Computed values

Bi(Ru) in marcasite-type ruthenium dinitride (site fraction 1/8) was studied in PBEsol, where its energy of substitution equals 2.8 eV.

Within TM, Bi substituting for Se (site 1 of 3) in Hf2Ti2S5Se3 (Pm) (1 in 6) (remark: doubtful: it includes the strain energy of another functional's geometry) is found to have an energy of substitution of 2.3 eV.

Within PBEsol, Al(Co) in HfFeCo4 (F-43m) (site fraction 1/16) is found to have an energy of substitution of -0.5 eV.

Sb(Ca) (site 2 of 3) in SrCa3Hf4O12 (Pm) (site fraction 1/6) was studied in PBEsol, where its energy of substitution equals 6.2 eV.

Within HSE06, Hf(Ta) in Ta2V3Rh (P6_3/mmc) (site fraction 1/12) is found to have an energy of substitution of 0.0 eV.

P(As) in Ba2ScAsO6 (Fm-3m) (site fraction 1/4) was studied in HSE06 (remark: doubtful: it includes the strain energy of another functional's geometry), where its energy of substitution equals -1.7 eV.

Se(At) in GeBrAt (P3m1) (site fraction 1/9) was studied in rev-vdW-DF2, where its energy of substitution equals 1.0 eV.

Within PBEsol, Li(Ir) in IrSn (P-3m1) (site fraction 1/18) is found to have an energy of substitution of -0.4 eV.